Calculated properties

CsRbTe in F-43m by HSE06 hybrid DFT => calculated maximum gap around the Fermi energy 2.575 eV, calculated electronic gap between occupied and empty levels 2.575 eV
Sc<sub>2</sub>TaBC in C2 by GGA-PBEsol => atomic volume 15.0 A^3/atom